Relaxed structures from a DFT study of these cases:
- Pt on Si's site with added H near the interface of Si4O5N2 on Si(001)
- Pt on Si's site near the interface of Si4O5N2 on Si(001)

They can include metastable forms and reference structures, such as a clean host or a free molecule. Learned potentials proposed many of the starting structures, and made any amorphous part.

A periodic cell (H7N22O54PtSi153, charge -1, net moment 2 μB), relaxed in HSE06:
237
Lattice="11.5491 0 0 0 11.5491 0 -0.5436 -0.5228 28.8671" pbc="T T T"
O 10.913 7.281 0.158
O 0.388 11.35 0.32
O 3.296 11.315 0.336
Si 10.296 11.415 0.521
Si 9.299 3.828 0.571
O 5.144 6.028 0.608
Si 4.936 11.245 0.632
Si 2.194 3.563 0.664
Si 4.569 7.537 0.673
Si 5.178 3.288 0.832
Si 9.473 7.443 1
Si 2.271 7.583 1.041
Si 1.841 11.349 1.134
Si 9.563 1.785 1.828
O 5.554 8.074 1.85
Si 5.463 5.237 2.049
Si 1.796 5.52 2.042
Si 9.553 9.572 1.972
Si 5.476 1.457 2.134
Si 1.84 1.827 2.239
Si 9.378 5.51 2.224
Si 5.529 9.663 2.299
Si 1.813 9.423 2.394
Si 7.577 1.716 3.266
Si 11.356 1.857 3.421
Si 7.389 5.599 3.418
Si 11.399 5.555 3.434
Si 7.614 9.648 3.397
Si 3.647 5.559 3.521
Si 11.335 9.452 3.528
Si 3.696 1.72 3.639
Si 3.685 9.565 3.751
Si 7.49 3.644 4.735
Si 7.494 7.604 4.708
Si 7.579 -0.068 4.823
Si 11.351 7.492 4.82
Si 11.36 11.447 4.792
Si 3.698 3.682 4.924
Si 11.377 3.701 4.864
Si 3.695 7.511 4.885
Si 3.638 11.447 5.062
Si 9.401 7.528 6.14
Si 9.473 -0.106 6.197
Si 1.744 3.681 6.241
Si 5.643 3.67 6.222
Si 9.409 3.698 6.157
Si 1.731 7.531 6.194
Si 5.639 7.553 6.191
Si 5.656 11.424 6.229
Si 1.663 11.433 6.262
Si 9.415 5.621 7.537
Si 1.704 9.472 7.541
Si 9.439 9.476 7.509
Si 1.719 1.782 7.618
Si 5.623 1.766 7.6
Si 9.45 1.798 7.568
Si 1.743 5.625 7.584
Si 5.645 5.624 7.558
Si 5.613 9.479 7.557
Si 3.675 1.752 8.926
Si 7.537 1.762 8.944
Si 3.695 5.636 8.923
Si 7.534 5.627 8.949
Si 11.347 5.629 8.923
Si 3.645 9.495 8.876
Si 7.536 9.488 8.912
Si 11.348 9.483 8.903
Si 11.355 1.783 8.957
Si -0.181 -0.157 10.302
Si 3.646 -0.166 10.288
Si 7.522 -0.158 10.315
Si -0.176 3.699 10.297
Si 3.68 3.679 10.264
Si 7.518 3.682 10.28
Si -0.176 7.58 10.267
Si 3.65 7.597 10.262
Si 7.53 7.577 10.278
Si 9.435 3.646 11.619
Si 1.769 3.666 11.644
Si 5.593 3.688 11.635
Si 9.463 7.61 11.625
Si 5.581 7.678 11.605
Si 1.741 -0.195 11.683
Si 5.562 -0.166 11.652
Si 9.453 -0.164 11.677
Si 1.732 7.596 11.658
Si 9.48 5.618 12.842
Si 5.532 5.707 12.84
Si 1.744 1.745 13.046
Si 5.554 1.751 13.011
Si 9.442 1.754 13.047
Si 1.758 5.61 12.956
Si 1.901 9.474 13.107
Si 5.6 9.534 13.105
Si 9.469 9.491 13.079
Si 7.509 5.775 14.038
Si -0.209 5.445 14.247
Si 3.695 5.685 14.309
Si -0.186 1.702 14.431
Si 7.478 1.715 14.37
Si 3.664 1.808 14.433
Si -0.106 9.42 14.357
Si 7.553 9.622 14.478
Pt 3.771 9.432 14.611
Si 7.331 3.85 15.274
Si -0.118 7.375 15.521
Si 7.51 7.548 15.583
Si 3.608 3.808 15.73
H 4.975 9.375 15.673
Si -0.184 -0.251 15.794
Si 3.724 -0.082 15.822
Si -0.267 3.61 15.82
Si 3.746 7.443 15.909
Si 7.601 -0.025 16.042
Si 9.066 3.86 16.742
Si 5.628 4.425 16.788
Si 9.479 7.081 16.755
Si 1.686 6.862 16.927
Si 1.732 0.218 17.012
H 1.649 1.717 17.03
Si 5.774 6.763 16.959
Si 1.698 4.363 17.055
Si 5.548 -0.009 17.308
N 9.292 5.428 17.41
Si 9.673 -0.04 17.456
O 8.304 2.765 17.781
O 1.377 7.818 18.239
O 5.363 10.144 18.227
O 6.04 3.944 18.342
N 9.751 7.638 18.399
O 9.461 10.238 18.449
O 10.237 1.105 18.532
N 5.656 1.354 18.454
O 1.978 3.71 18.549
O 6.298 6.951 18.512
Si 6.905 2.599 18.61
Si 9.697 6.018 18.938
Si 1.841 -0.041 19.343
Si 9.38 8.943 19.405
O 11.125 5.464 19.467
N 3.553 -0.089 19.625
O 3.416 8.682 19.568
Si 4.424 9.958 19.553
Si 1.812 8.377 19.68
Si 4.538 1.331 19.797
Si 7.144 7.066 19.883
Si 10.866 1.316 20.028
N 1.04 1.495 19.952
Si 1.916 3.044 20.025
N 7.798 8.672 20.016
N 1.189 9.995 20.04
O 7.411 2.32 20.116
N 8.492 5.935 20.13
N 3.475 2.53 20.579
O 1.359 7.113 20.69
O 10.374 9.03 20.741
O 7.55 -0.301 20.839
Si 0.446 5.717 20.814
O 5.404 9.713 20.818
O 10.615 -0.009 20.911
O 10.144 2.482 20.903
H 6.155 6.846 20.942
O 1.321 4.307 20.968
Si 7.006 9.743 21.071
Si 7.04 1.191 21.238
Si -0.096 10.19 21.163
N 5.362 1.174 21.351
Si 9.019 5.65 21.729
N 10.751 5.883 22.034
H 2.897 0.523 22.094
Si 3.871 1.616 22.072
O 8.645 4.158 22.223
Si 9.249 2.666 22.262
O 7.982 1.665 22.464
O 8.092 6.68 22.573
O 7.301 9.256 22.604
O 0.542 10.359 22.662
Si 7.217 7.806 23.315
O 5.631 7.419 23.375
O 3.943 2.045 23.648
O 10.158 2.434 23.572
H 1.277 4.77 23.713
Si 10.952 6.167 23.72
O 10.787 7.748 24.084
Si 1.003 10.882 24.149
H 7.074 4.379 24.345
N 0.848 5.461 24.312
O 3.225 8.077 24.347
O 2.502 -0.059 24.369
O 9.642 5.54 24.462
O 0.04 0.536 24.616
Si 4.706 7.506 24.698
Si 3.577 1.04 24.912
Si 10.481 1.655 24.943
N 7.817 7.748 24.922
N 0.879 9.478 25.122
N 7.11 4.95 25.175
Si 8.378 6.093 25.314
O 4.902 0.26 25.424
O 4.608 6.024 25.385
Si 10.906 8.752 25.354
Si 2.191 8.49 25.547
O 9.783 9.903 25.468
O 9.21 0.909 25.616
N 5.368 8.617 25.832
O 11.008 2.761 25.986
Si 1.34 5.54 25.963
Si 7.049 8.83 26.04
N 7.264 10.552 26.039
O 3.04 1.954 26.134
Si 5.739 5.143 26.177
O 1.805 7.066 26.218
Si 8.894 11.011 26.265
O 2.47 4.464 26.389
Si 5.914 -0.087 26.659
O 10.897 7.906 26.726
O 2.95 9.363 26.661
N 5.096 3.675 26.803
N 8.87 6.167 26.937
Si 3.401 3.29 27.015
N -0.006 5.243 27.002
Si 4.443 9.094 27.185
O 6.459 1.294 27.307
Si -0.405 3.605 27.349
O 6.303 6.025 27.427
Si 10.459 6.505 27.423
O 7.446 8.378 27.553
Si 6.064 2.747 27.939
Si 7.632 6.797 27.946
N 5.085 10.533 27.887
O 9.215 11.012 27.857
O 0.706 2.841 28.223
O 4.364 7.89 28.24
O 9.868 3.581 28.303
O 7.42 3.418 28.5
H 1.214 7.287 28.548
N 3.181 2.994 28.728

A periodic cell (H7N22O54PtSi153, charge -2, net moment 1 μB), relaxed in HSE06:
237
Lattice="11.5491 0 0 0 11.5491 0 -0.5436 -0.5228 28.8671" pbc="T T T"
O 10.91 7.288 0.159
O 3.288 11.32 0.331
O 0.383 11.357 0.319
Si 10.291 11.421 0.524
Si 9.298 3.833 0.574
O 5.128 6.035 0.603
Si 4.929 11.251 0.631
Si 2.192 3.569 0.662
Si 4.558 7.546 0.671
Si 5.177 3.294 0.834
Si 9.471 7.451 1.003
Si 2.261 7.595 1.043
Si 1.835 11.357 1.134
Si 9.557 1.791 1.83
O 5.549 8.083 1.843
Si 5.453 5.247 2.046
Si 1.789 5.528 2.04
Si 9.546 9.58 1.976
Si 5.468 1.462 2.134
Si 1.834 1.835 2.239
Si 9.372 5.517 2.225
Si 5.521 9.67 2.3
Si 1.805 9.434 2.398
Si 7.567 1.725 3.265
Si 11.349 1.867 3.424
Si 7.378 5.612 3.413
Si 11.393 5.563 3.436
Si 7.604 9.659 3.4
Si 3.639 5.568 3.521
Si 11.326 9.463 3.534
Si 3.688 1.729 3.642
Si 3.678 9.573 3.754
Si 7.473 3.658 4.727
Si 7.483 7.614 4.71
Si 7.569 -0.056 4.826
Si 11.342 7.502 4.824
Si 11.351 11.459 4.798
Si 3.686 3.693 4.925
Si 11.365 3.711 4.869
Si 3.685 7.52 4.888
Si 3.63 -0.093 5.066
Si 9.385 3.714 6.148
Si 9.389 7.538 6.142
Si 5.647 -0.112 6.235
Si 9.46 -0.09 6.202
Si 1.733 3.693 6.247
Si 5.631 3.684 6.223
Si 1.721 7.541 6.199
Si 5.629 7.564 6.196
Si 1.655 -0.104 6.269
Si 9.394 5.629 7.537
Si 1.696 9.483 7.547
Si 9.424 9.487 7.511
Si 1.708 1.795 7.625
Si 5.61 1.783 7.603
Si 9.422 1.824 7.563
Si 1.731 5.636 7.592
Si 5.631 5.635 7.564
Si 5.603 9.491 7.564
Si 3.666 1.767 8.934
Si 11.328 1.816 8.943
Si 11.326 5.638 8.92
Si 3.684 5.655 8.934
Si 3.635 9.508 8.885
Si 7.525 9.498 8.92
Si 11.334 9.495 8.902
Si 7.518 1.774 8.956
Si 7.518 5.642 8.958
Si 3.646 -0.15 10.296
Si 7.492 -0.148 10.327
Si 11.328 -0.123 10.272
Si -0.18 3.717 10.307
Si 3.675 3.695 10.274
Si 7.503 3.698 10.291
Si 3.649 7.614 10.28
Si 7.502 7.59 10.293
Si 11.351 7.587 10.261
Si 1.7 -0.136 11.627
Si 9.428 3.656 11.626
Si 1.71 7.616 11.645
Si 9.443 7.622 11.626
Si 5.57 7.724 11.646
Si 5.55 -0.193 11.688
Si 9.432 -0.16 11.673
Si 1.769 3.696 11.664
Si 5.582 3.707 11.655
Si 9.475 5.63 12.849
Si 5.513 5.735 12.856
Si 1.75 1.76 13.05
Si 5.545 1.753 13.01
Si 9.437 1.755 13.045
Si 1.77 5.648 12.976
Si 1.779 9.544 13.012
Si 9.398 9.498 13.089
Si 5.462 9.547 13.212
Si 7.502 5.781 14.044
Si -0.208 5.461 14.25
Si -0.162 9.43 14.321
Si -0.186 1.706 14.427
Si 7.474 1.711 14.368
Si 3.7 5.745 14.36
Si 3.673 1.782 14.455
Si 7.489 9.62 14.478
Pt 3.527 9.368 14.569
Si 7.334 3.846 15.27
Si -0.073 7.39 15.524
H 2.212 9.241 15.482
Si 7.526 7.55 15.595
Si 3.61 3.811 15.716
Si -0.167 -0.25 15.786
Si 3.737 -0.172 15.775
Si -0.257 3.613 15.813
Si 7.607 -0.036 16.039
Si 3.807 7.521 15.981
Si 9.075 3.86 16.733
Si 9.513 7.083 16.744
Si 5.63 4.416 16.782
Si 1.749 6.845 16.936
Si 1.773 0.224 16.986
H 1.661 1.719 17.044
Si 5.801 6.747 16.972
Si 1.706 4.363 17.053
Si 5.548 -0.039 17.283
Si 9.686 -0.043 17.443
N 9.31 5.427 17.406
O 8.312 2.764 17.776
O 5.372 10.125 18.227
O 6.037 3.923 18.339
O 1.374 7.784 18.257
N 5.662 1.33 18.443
N 9.768 7.634 18.401
O 9.479 10.237 18.449
O 10.243 1.102 18.532
O 6.325 6.919 18.531
Si 6.909 2.583 18.593
O 1.98 3.701 18.551
Si 9.712 6.014 18.933
Si 1.848 -0.05 19.32
Si 9.395 8.94 19.399
O 11.134 5.454 19.476
Si 4.431 9.945 19.547
N 3.558 -0.103 19.629
O 3.421 8.669 19.58
Si 1.817 8.364 19.681
Si 4.547 1.315 19.782
Si 7.167 7.059 19.89
Si 10.876 1.31 20.02
N 1.048 1.486 19.953
Si 1.923 3.034 20.02
N 7.814 8.667 20.017
N 1.196 9.987 20.035
O 7.418 2.306 20.103
N 8.513 5.931 20.136
N 3.483 2.518 20.574
O 1.368 7.107 20.71
O 10.382 9.027 20.745
O 7.561 -0.31 20.841
Si 0.459 5.708 20.816
O 5.413 9.702 20.816
O 10.622 -0.01 20.913
O 10.154 2.478 20.901
O 1.333 4.298 20.976
H 6.187 6.848 20.961
Si 7.014 9.735 21.063
Si 7.046 1.183 21.226
Si -0.087 10.189 21.154
N 5.37 1.162 21.345
Si 9.034 5.641 21.729
N 10.763 5.873 22.041
H 2.907 0.51 22.095
Si 3.878 1.605 22.059
O 8.654 4.151 22.229
Si 9.255 2.658 22.254
O 7.986 1.66 22.456
O 8.108 6.665 22.588
O 7.307 9.246 22.601
O 0.548 10.359 22.661
Si 7.225 7.798 23.31
O 5.637 7.41 23.378
O 3.948 2.041 23.639
O 10.161 2.425 23.569
H 1.329 4.824 23.701
Si 10.957 6.163 23.722
O 10.785 7.746 24.085
Si 1.006 10.881 24.145
H 7.079 4.38 24.347
N 0.854 5.463 24.321
O 3.227 8.071 24.347
O 2.504 -0.06 24.372
O 9.654 5.537 24.478
O 0.043 0.533 24.625
Si 4.71 7.503 24.697
Si 3.581 1.043 24.904
Si 10.483 1.653 24.941
N 7.819 7.747 24.922
N 0.88 9.476 25.119
N 7.115 4.95 25.179
Si 8.383 6.094 25.315
O 4.903 0.263 25.422
O 4.612 6.023 25.387
Si 10.907 8.751 25.352
Si 2.193 8.49 25.546
O 9.784 9.902 25.47
O 9.211 0.908 25.616
N 5.369 8.617 25.83
O 11.002 2.762 25.985
Si 1.343 5.544 25.969
Si 7.05 8.83 26.036
N 7.263 10.553 26.037
O 3.044 1.96 26.126
Si 5.743 5.143 26.179
O 1.813 7.069 26.228
Si 8.894 11.01 26.266
O 2.474 4.469 26.394
Si 5.914 -0.086 26.659
O 10.899 7.906 26.725
O 2.953 9.371 26.653
N 5.098 3.676 26.803
N 8.87 6.17 26.94
Si 3.403 3.291 27.015
N -0.005 5.246 27.004
Si 4.443 9.098 27.181
O 6.458 1.294 27.308
Si -0.406 3.607 27.348
O 6.303 6.027 27.43
Si 10.459 6.509 27.425
O 7.444 8.381 27.551
Si 6.064 2.748 27.942
Si 7.632 6.801 27.949
N 5.082 10.536 27.886
O 9.211 11.014 27.858
O 0.709 2.843 28.216
O 4.357 7.892 28.233
O 9.87 3.586 28.307
O 7.423 3.42 28.494
H 1.205 7.303 28.55
N 3.18 2.995 28.726

A periodic cell (H7N22O54PtSi153, charge -3), relaxed in HSE06:
237
Lattice="11.5491 0 0 0 11.5491 0 -0.5436 -0.5228 28.8671" pbc="T T T"
O 10.909 7.281 0.151
O 0.382 11.347 0.312
O 3.285 11.307 0.325
Si 10.29 11.415 0.523
Si 9.297 3.826 0.57
O 5.127 6.028 0.598
Si 4.926 11.244 0.631
Si 2.19 3.565 0.666
Si 4.557 7.538 0.667
Si 5.174 3.289 0.834
Si 9.471 7.443 1
Si 2.262 7.584 1.044
Si 1.833 11.347 1.132
Si 9.556 1.784 1.829
O 5.554 8.078 1.83
Si 5.454 5.242 2.045
Si 1.789 5.519 2.045
Si 9.546 9.572 1.976
Si 5.465 1.454 2.13
Si 1.834 1.825 2.236
Si 9.372 5.509 2.223
Si 5.522 9.662 2.299
Si 1.804 9.424 2.397
Si 7.565 1.713 3.263
Si 11.35 1.852 3.423
Si 7.378 5.601 3.412
Si 11.392 5.551 3.438
Si 7.605 9.646 3.401
Si 3.642 5.556 3.523
Si 11.326 9.45 3.535
Si 3.687 1.717 3.642
Si 3.679 9.56 3.752
Si 7.47 3.644 4.723
Si 7.486 7.601 4.712
Si 7.57 -0.068 4.827
Si 11.342 7.489 4.827
Si 11.352 11.445 4.801
Si 3.687 3.679 4.927
Si 11.365 3.696 4.869
Si 3.686 7.508 4.891
Si 3.632 11.442 5.066
Si 9.383 3.694 6.143
Si 9.391 7.524 6.147
Si 9.461 -0.107 6.205
Si 1.733 3.677 6.249
Si 5.632 3.667 6.225
Si 1.722 7.527 6.204
Si 5.63 7.55 6.2
Si 5.648 11.421 6.238
Si 1.657 11.428 6.272
Si 9.394 5.606 7.531
Si 9.426 9.473 7.519
Si 1.71 1.778 7.628
Si 5.612 1.765 7.608
Si 9.427 1.808 7.565
Si 1.731 5.62 7.594
Si 5.633 5.618 7.567
Si 1.699 9.467 7.555
Si 5.604 9.476 7.57
Si 3.667 1.742 8.942
Si 11.33 1.79 8.948
Si 3.685 5.637 8.937
Si 11.322 5.615 8.915
Si 3.638 9.49 8.897
Si 7.526 9.482 8.927
Si 11.337 9.478 8.91
Si 7.524 1.754 8.957
Si 7.524 5.628 8.958
Si 3.646 -0.17 10.315
Si 7.494 -0.165 10.335
Si 11.35 -0.144 10.289
Si -0.177 3.694 10.305
Si 3.676 3.675 10.276
Si 7.509 3.68 10.287
Si 3.651 7.591 10.289
Si 7.499 7.573 10.3
Si 11.349 7.559 10.255
Si 9.431 3.641 11.625
Si 1.7 7.584 11.64
Si 9.446 7.611 11.628
Si 1.714 -0.197 11.669
Si 5.553 -0.212 11.705
Si 9.442 -0.177 11.675
Si 1.767 3.659 11.666
Si 5.59 3.691 11.651
Si 5.572 7.718 11.66
Si 9.473 5.618 12.847
Si 5.512 5.715 12.853
Si 5.543 1.745 13.016
Si 9.443 1.741 13.046
Si 1.772 5.614 12.969
Si 1.841 9.46 13.047
Si 1.765 1.729 13.062
Si 9.414 9.487 13.098
Si 5.436 9.536 13.237
Si 7.5 5.772 14.045
Si -0.208 5.45 14.246
Si -0.132 9.418 14.316
Si -0.18 1.696 14.43
Si 7.477 1.709 14.366
Si 3.699 5.703 14.358
Si 3.683 1.817 14.477
Si 7.487 9.623 14.47
Pt 3.544 9.47 14.622
Si 7.333 3.84 15.279
Si -0.076 7.382 15.517
Si 7.514 7.552 15.586
H 2.272 9.419 15.599
Si 3.61 3.813 15.724
Si -0.139 -0.259 15.789
Si 3.765 -0.086 15.797
Si -0.254 3.609 15.815
Si 3.777 7.516 15.864
Si 7.606 -0.029 16.04
Si 9.078 3.86 16.736
Si 9.505 7.087 16.727
Si 5.627 4.43 16.786
Si 1.762 6.847 16.902
Si 5.761 6.768 16.942
Si 1.787 0.296 16.984
H 1.558 1.775 17.091
Si 1.709 4.377 17.051
Si 5.546 0.016 17.29
Si 9.697 -0.035 17.429
N 9.306 5.434 17.399
O 8.322 2.785 17.808
O 1.402 7.793 18.233
O 5.378 10.172 18.236
O 6.046 3.957 18.352
N 9.763 7.645 18.389
O 9.484 10.253 18.448
O 10.251 1.109 18.53
N 5.684 1.359 18.485
O 6.306 6.952 18.508
Si 6.915 2.618 18.619
O 1.984 3.728 18.562
Si 9.706 6.027 18.919
Si 1.853 -0.023 19.307
Si 9.395 8.952 19.386
O 11.124 5.465 19.474
Si 4.433 9.973 19.545
N 3.559 -0.078 19.649
O 3.427 8.694 19.582
Si 1.823 8.382 19.654
Si 4.552 1.337 19.798
Si 7.154 7.08 19.861
Si 10.88 1.321 20.017
N 1.05 1.508 19.967
Si 1.923 3.055 20.025
N 7.813 8.685 20.008
N 1.195 10.003 20.014
O 7.417 2.35 20.139
N 8.503 5.949 20.123
N 3.483 2.542 20.59
O 1.362 7.128 20.693
O 10.382 9.037 20.736
O 7.558 -0.288 20.849
Si 0.457 5.729 20.804
O 5.413 9.72 20.819
O 10.629 0.003 20.917
O 10.152 2.485 20.903
H 6.184 6.869 20.943
O 1.331 4.322 20.982
Si 7.014 9.753 21.055
Si -0.082 10.196 21.136
Si 7.041 1.205 21.238
N 5.366 1.181 21.37
Si 9.027 5.655 21.711
N 10.756 5.89 22.032
H 2.896 0.532 22.106
Si 3.87 1.624 22.068
O 8.657 4.165 22.223
Si 9.253 2.669 22.25
O 7.987 1.671 22.472
O 8.103 6.669 22.587
O 7.307 9.256 22.595
O 0.554 10.354 22.649
Si 7.222 7.807 23.299
O 5.634 7.417 23.372
O 10.159 2.44 23.57
O 3.936 2.054 23.653
H 1.327 4.837 23.683
Si 10.95 6.168 23.711
O 10.778 7.749 24.082
Si 1.003 10.879 24.131
H 7.075 4.386 24.338
N 0.847 5.464 24.311
O 3.225 8.071 24.343
O 2.499 -0.06 24.375
O 9.652 5.54 24.475
O 0.035 0.529 24.609
Si 4.709 7.505 24.691
Si 3.574 1.045 24.907
Si 10.481 1.654 24.932
N 7.814 7.751 24.915
N 0.877 9.476 25.113
N 7.112 4.952 25.173
Si 8.379 6.099 25.306
Si 10.904 8.752 25.348
O 4.897 0.261 25.422
O 4.611 6.024 25.381
Si 2.189 8.489 25.54
O 9.781 9.902 25.47
O 9.21 0.908 25.611
N 5.365 8.618 25.826
O 11.009 2.753 25.985
Si 1.338 5.541 25.959
Si 7.046 8.831 26.032
N 7.26 10.554 26.035
O 3.039 1.954 26.136
Si 5.741 5.142 26.174
O 1.809 7.066 26.22
Si 8.891 11.012 26.264
O 2.47 4.466 26.386
O 2.948 9.367 26.648
Si 5.908 -0.088 26.657
O 10.899 7.906 26.721
N 5.094 3.676 26.8
N 8.866 6.173 26.932
Si 3.398 3.291 27.016
N -0.01 5.243 26.994
Si 4.438 9.094 27.179
O 6.453 1.293 27.304
Si -0.407 3.603 27.344
O 6.302 6.026 27.425
Si 10.456 6.506 27.418
O 7.44 8.38 27.547
Si 6.059 2.747 27.942
Si 7.63 6.8 27.945
N 5.079 10.531 27.883
O 9.209 11.013 27.855
O 0.707 2.845 28.218
O 4.35 7.884 28.224
O 9.864 3.581 28.296
O 7.42 3.415 28.489
H 1.209 7.287 28.549
N 3.177 2.996 28.726

A periodic cell (H7N22O54PtSi153, charge +1), relaxed in HSE06:
237
Lattice="11.5491 0 0 0 11.5491 0 -0.5436 -0.5228 28.8671" pbc="T T T"
O 10.917 7.292 0.17
O 3.296 11.335 0.339
O 0.388 11.366 0.326
Si 10.297 11.427 0.516
Si 9.3 3.841 0.574
O 5.14 6.039 0.61
Si 4.936 11.256 0.625
Si 2.198 3.568 0.657
Si 4.566 7.548 0.675
Si 5.185 3.294 0.829
Si 9.473 7.454 1.001
Si 2.266 7.598 1.034
Si 1.841 11.365 1.133
Si 9.559 1.798 1.826
O 5.538 8.081 1.868
Si 5.459 5.246 2.045
Si 1.79 5.533 2.032
Si 9.549 9.587 1.965
Si 5.475 1.466 2.137
Si 1.835 1.843 2.242
Si 9.373 5.524 2.226
Si 5.522 9.676 2.294
Si 1.809 9.436 2.389
Si 7.575 1.737 3.262
Si 11.347 1.878 3.419
Si 7.382 5.62 3.412
Si 11.394 5.572 3.428
Si 7.61 9.669 3.386
Si 3.639 5.576 3.513
Si 11.328 9.472 3.521
Si 3.693 1.741 3.636
Si 3.679 9.586 3.747
Si 7.483 3.669 4.728
Si 7.486 7.627 4.695
Si 11.349 -0.082 4.784
Si 7.571 -0.048 4.813
Si 11.341 7.512 4.81
Si 3.688 3.704 4.919
Si 11.36 3.724 4.865
Si 3.686 7.531 4.873
Si 3.629 -0.081 5.057
Si 9.389 7.552 6.128
Si 5.649 -0.099 6.216
Si 9.461 -0.081 6.19
Si 1.73 3.705 6.232
Si 5.636 3.697 6.211
Si 9.389 3.73 6.163
Si 1.721 7.553 6.179
Si 5.631 7.577 6.176
Si 1.651 -0.09 6.251
Si 5.637 5.652 7.544
Si 9.395 5.663 7.544
Si 1.69 9.495 7.52
Si 5.604 9.504 7.538
Si 9.422 9.498 7.496
Si 1.701 1.807 7.605
Si 5.615 1.793 7.584
Si 9.426 1.822 7.564
Si 1.727 5.652 7.571
Si 3.633 9.525 8.846
Si 3.664 1.794 8.897
Si 7.513 1.784 8.948
Si 11.334 1.825 8.94
Si 3.684 5.655 8.897
Si 11.337 5.662 8.918
Si 7.518 9.514 8.902
Si 11.335 9.512 8.881
Si 7.507 5.665 8.958
Si 3.635 -0.13 10.242
Si 3.674 3.71 10.249
Si 3.634 7.624 10.222
Si 7.499 -0.148 10.319
Si 11.321 -0.124 10.263
Si -0.189 3.734 10.289
Si 7.513 3.712 10.273
Si 7.504 7.627 10.293
Si 11.349 7.624 10.258
Si 1.714 -0.089 11.6
Si 5.516 -0.132 11.648
Si 1.764 3.717 11.624
Si 5.588 3.711 11.616
Si 9.428 3.669 11.615
Si 1.735 7.612 11.626
Si 9.445 7.628 11.628
Si 5.522 7.696 11.612
Si 9.432 -0.14 11.677
Si 9.481 5.636 12.842
Si 5.55 5.723 12.833
Si 1.723 1.799 13.021
Si 5.563 1.783 12.998
Si 9.438 1.776 13.04
Si 1.75 5.653 12.956
Si 1.845 9.585 12.979
Si 9.428 9.508 13.069
Si 5.492 9.578 13.129
Si 7.516 5.782 14.045
Si -0.209 5.463 14.249
Si 3.711 5.713 14.276
Si -0.187 1.727 14.422
Si 7.481 1.71 14.364
Si 3.656 1.817 14.38
Si -0.119 9.447 14.387
Si 7.492 9.62 14.536
Pt 3.58 9.314 14.576
Si 7.35 3.843 15.262
Si -0.112 7.387 15.526
Si 7.528 7.534 15.608
Si 3.727 -0.126 15.736
Si 3.617 3.82 15.733
Si -0.192 -0.215 15.794
Si -0.265 3.625 15.818
Si 7.621 -0.024 16.05
Si 3.817 7.332 16.078
H 4.359 8.943 16.056
Si 9.074 3.859 16.745
Si 5.657 4.373 16.787
Si 9.499 7.077 16.789
Si 1.748 0.124 17.009
H 1.848 1.626 16.965
Si 5.868 6.682 17.025
Si 1.655 6.864 16.972
Si 1.703 4.346 17.063
Si 5.578 -0.075 17.294
N 9.305 5.421 17.422
Si 9.683 -0.052 17.481
O 8.309 2.733 17.741
O 5.344 10.077 18.176
O 6.039 3.879 18.332
O 1.357 7.828 18.259
N 5.649 1.301 18.405
N 9.778 7.621 18.42
O 9.476 10.211 18.442
O 10.243 1.099 18.533
O 1.992 3.678 18.533
Si 6.918 2.54 18.584
O 6.342 6.884 18.565
Si 9.721 5.997 18.964
Si 1.857 -0.076 19.364
Si 9.399 8.927 19.427
O 11.157 5.447 19.467
O 3.422 8.646 19.55
Si 4.434 9.918 19.54
N 3.571 -0.125 19.593
Si 1.819 8.357 19.714
Si 4.549 1.297 19.784
N 1.056 1.464 19.924
Si 7.182 7.032 19.944
Si 10.878 1.303 20.034
Si 1.936 3.016 20.021
N 7.818 8.646 20.025
O 7.435 2.252 20.074
N 1.207 9.976 20.067
N 8.525 5.906 20.154
N 3.493 2.495 20.558
O 1.382 7.083 20.698
O 7.571 -0.334 20.826
Si 0.464 5.686 20.833
O 10.395 9.018 20.753
O 5.425 9.688 20.788
O 10.622 -0.026 20.899
O 10.166 2.475 20.901
O 1.34 4.274 20.956
H 6.174 6.825 20.983
Si 7.022 9.717 21.08
Si 7.064 1.156 21.23
Si -0.085 10.183 21.192
N 5.383 1.147 21.323
Si 9.044 5.629 21.764
N 10.776 5.86 22.047
H 2.93 0.49 22.075
Si 3.897 1.59 22.067
O 8.655 4.135 22.23
Si 9.271 2.65 22.27
O 8.003 1.644 22.445
O 8.108 6.68 22.567
O 7.306 9.242 22.608
O 0.549 10.373 22.677
Si 7.227 7.793 23.332
O 5.642 7.409 23.38
O 3.969 2.03 23.631
O 10.184 2.415 23.568
Si 10.973 6.162 23.74
H 1.243 4.705 23.767
O 10.81 7.742 24.091
Si 1.018 10.888 24.173
N 0.866 5.456 24.326
O 3.235 8.078 24.349
O 2.52 -0.057 24.362
H 7.09 4.36 24.364
O 9.646 5.537 24.455
O 0.062 0.544 24.644
Si 4.714 7.502 24.703
Si 3.595 1.04 24.912
N 7.832 7.742 24.93
Si 10.493 1.655 24.957
N 0.89 9.48 25.129
N 7.119 4.949 25.183
Si 8.39 6.085 25.326
O 4.919 0.264 25.423
O 4.615 6.022 25.39
Si 10.917 8.753 25.362
O 9.794 9.904 25.464
O 9.216 0.91 25.612
Si 2.205 8.492 25.551
N 5.38 8.615 25.834
O 10.999 2.779 25.988
Si 1.353 5.545 25.98
Si 7.059 8.83 26.044
N 7.273 10.551 26.037
O 3.051 1.962 26.121
Si 5.746 5.143 26.182
O 1.814 7.072 26.226
Si 8.902 11.01 26.262
O 2.481 4.468 26.401
Si 5.929 -0.084 26.661
O 10.903 7.91 26.734
O 2.963 9.369 26.662
N 5.105 3.675 26.806
N 8.882 6.163 26.947
Si 3.411 3.291 27.015
N 0.007 5.251 27.019
Si 4.455 9.1 27.185
O 6.475 1.296 27.311
Si -0.4 3.613 27.357
O 6.308 6.029 27.432
Si 10.469 6.511 27.435
O 7.458 8.38 27.557
Si 6.075 2.749 27.937
Si 7.638 6.799 27.948
N 5.093 10.541 27.889
O 9.22 11.019 27.855
O 0.713 2.836 28.218
O 4.377 7.904 28.25
O 9.882 3.593 28.325
O 7.426 3.428 28.5
H 1.208 7.311 28.544
N 3.187 2.993 28.729
